Computed values

Al(CH$_{3}$CH(CH$_{2}$)CH$_{3}$)Cl* → AlCl* + CH$_{3}$CH(CH$_{2}$)CH$_{3}$* on the Al-terminated Al$_{3}$Ti(110) surface
functional: r2SCAN+rVV10//rev-vdW-DF2
remark: the same calculation in rev-vdW-DF2 missed its lab check; the top lies below the separated reactants or products
transition-state energy relative to the adsorbed reactant: 0.39 eV

elementary step RhCl(CO)₂* → RhCl(CO)* + CO* on Rh(111) at an Cl precoverage of 6.0 nm⁻², 1.01 nm² cell
functional: r2SCAN+rVV10//rev-vdW-DF2
remark: the same calculation in rev-vdW-DF2 missed its lab check on clean surfaces' barriers; the slab's lower magnetic state isn't used
transition-state destabilisation relative to the clean surface, both energies referenced to the gas (positive = less stable): 1.72 eV